1. YSc$_{6}$Se$_{8}$ (space group I4/mmm, No. 139), selenium-site iodine (I$_\text{Se}$) (6-fold site), 1 of 16 replaced: r²SCAN a 7.803 Å, unit-cell edge length c 11.05 Å, avg. dopant–NN distance (6 neighbors) 3.005 Å, relative change in volume per atom 2.820 %
2. Fe$_{2}$Co$_{2}$Al (space group R$\bar{3}$m, No. 166): PBEsol+SOC total magnetic moment per atom 1.48 Bohr magnetons per atom
3. Sc$_{2}$RhPd (space group P4/mmm, No. 123), palladium-site lithium (Li$_\text{Pd}$), 1 of 8 replaced: HSE03 near-Fermi-level density of states (DOS, window half-width ≈ 0.4 eV) 0.469 states/eV per atom
4. Rh$_{16}$Al$_{15}$Sb (space group Fm$\bar{3}$m, No. 225): HSE06 near-Fermi-level density of states (DOS, window half-width ≈ 0.4 eV) 0.352 states/eV per atom